First-principles data

Heusler ZrAu2In in Fm-3m, #225
functional: SevenNet-l3i5 (machine-learned potential)
softest optical mode frequency at q = 0 (negative if unstable): 52.81 1/cm

Tl2Ti2O7 in C2/m, #12
functional: SevenNet-0 (machine-learned potential)
Voigt–Reuss–Hill shear modulus: 24.53 GPa
E_Hill: 67.53 GPa
highest zone-center phonon frequency of the computed cell: 767.1 1/cm
Poisson's ratio (Voigt–Reuss–Hill average): 0.377
polycrystalline longitudinal sound velocity: 4.481 km s⁻¹
v_t (polycrystal): 1.993 km s⁻¹

TaZr3Ga2 in Fmm2
functional: DFT-PBEsol
Voigt–Reuss–Hill shear modulus: 76.06 GPa
E_Hill: 192.0 GPa
direction-averaged ω_p: 3.729 eV
direction-averaged ρλ: 13.33 10⁻¹⁶ Ω m²
Poisson's ratio (Voigt–Reuss–Hill average): 0.262
polycrystalline longitudinal sound velocity: 5.190 km s⁻¹

Cs2KRbSe2 in P-4m2, #115
functional: DFT-r2SCAN
conduction-band effective mass: 0.34 m_0